formula & case & method & remark & transition level above valence band of amorphous InGa3Zn2O8 (+2/0) [eV] \\
\hline
an O vacancy with added 2 H near the interface of amorphous HfO2 on amorphous InGa3Zn2O8 & 1.0 Å into the amorphous HfO2 from interface 1 & r²SCAN & one site in one model; one charge is only metastable; the same calculation in HSE06 missed its lab check & 2.66 \\